r2SCAN ΔSCF on HSE06 geometries predicts that a Si atom (bonded to 3 C at 1.87 to 1.88 Å and 1 Si at 2.17 Å; bonded to the added Si; 1.9 Å into the 4H-SiC from the interface) at Si on C's site (charge 0; 3.7 Å into the 4H-SiC from the interface) in a stack of 4H-SiC(11-20) with an overlayer of SiO2 (remark: atoms' shifts narrowly missed their lab check; one small model of the interface; the frozen core made Si's shifts 12% too large in test molecules) has a ΔBE(Si 2p) vs. the interior average of defect-free 4H-SiC of -0.71 eV.